amorphous HfO2 with 6.7 OH per nm², diethylzinc adsorbed on a full inhibitor layer of butanethiol (bound by BuSH + OH* → C4H9S* + H2O; 3.3 per nm²), 1.19 nm² cell | r2SCAN+rVV10 (remark: one patch of a glass that a learned potential made) | minimum Zn(molecule)–S(inhibitor) distance: 2.62 Å | elevation of the precursor's Zn above the highest non-hydrogen atom of the undisturbed layer: -1.4 Å | adsorbate net charge from Bader analysis: -0.07 e